Computed values

Calculations on Co2GeSi (space group P2_1) with DFT-LDA yield a cell volume per atom of 11.1 Å3/atom.
With PET-OMat-S+D3(BJ) (machine-learned potential), we obtain for In2SSe (space group P-6m2) a cell volume per atom of 27.9 Å3/atom.
With MACE-MPA-0 (machine-learned potential), we obtain for scandium aluminum oxide (ScAlO3) (space group R3c) a formation enthalpy of -3.39 eV atom⁻¹.
With GGA-PBE, we obtain for Ge3Si11 (space group Imm2) (+3% uniaxial strain along [100], other dimensions held) (remark: doubtful: the gap is so narrow that the bands may be inverted) an electron effective mass m* of 0.31 m_0.
With DFT-LDA, we obtain for CuGaBr4 (space group C2/m) (+1% uniaxial strain along [010]) a calculated band gap E_g of 0.23 eV.
Calculations on tantalum molybdenum tungsten silicide (Ta2MoWSi8) (space group C222) with GGA-PBE yield a D(E) averaged from about 0.4 eV below to about 0.4 eV above E_F of 0.372 states/eV per atom.
Calculations on a sheet of ReSTe with r²SCAN yield a D(E) averaged from about 0.2 eV below to about 0.2 eV above E_F of 0.922 states/eV per atom.
With DFT-LDA, we obtain for scandium aluminum nitride (ScAlN2) (space group P4/mmm) (-1.6% biaxial strain in the (110) plane) a cell volume per atom of 9.5 Å3/atom.